DFT results

- tetragonal Mg2SnGeP4 in I-4: SCAN+rVV10 hole effective mass (harmonic mean over directions) 0.327 m_0
- CsKH2I4 in I422: vdW-DF-cx hole effective mass (harmonic mean over directions) 0.853 m_0, GH 3.15 GPa, Hill-averaged Young's modulus 8.66 GPa, C11 20.13 GPa, C12 12.12 GPa
- tetragonal In3P2As in P-4m2: SCAN+rVV10 hole effective mass (harmonic mean over directions) 0.109 m_0
- monoclinic AsSI in P21/m: PBEsol+D3(BJ) hole effective mass (harmonic mean over directions) 0.551 m_0
- YGaTe2 in Amm2: r²SCAN hole effective mass (harmonic mean over directions) 0.117 m_0, GH 36.08 GPa, Hill-averaged Young's modulus 88.69 GPa, isotropic Poisson ratio (VRH) 0.229, longitudinal wave velocity of the polycrystalline aggregate 4.005 km/s, vt (polycrystal) 2.375 km/s
- trigonal ordered Ge0.25Si0.75 in P-3m1: PBEsol (remark: doubtful: the gap is so narrow that the bands may be inverted) hole effective mass (harmonic mean over directions) 0.203 m_0
- monoclinic Ba2Ca2SiGeO8 in Pm: PBEsol (remark: doubtful) hole effective mass (harmonic mean over directions) 2.324 m_0
- orthorhombic ordered Mg0.2Cd0.8S in Imm2: PBEsol hole effective mass (harmonic mean over directions) 0.381 m_0, highest Γ-point phonon frequency of the simulation cell 342.5 cm⁻¹